Computed values

Within HSE06 on r2SCAN geometries, a Zn atom (bonded to 5 O at 1.96 to 2.31 Å) in am-InGaZnO<sub>4</sub> (quenched structure 1, no defects) (remark: such values missed their lab check; a learned potential made the glass) is found to have a ⁶⁷Zn C_Q of -23.5 MHz.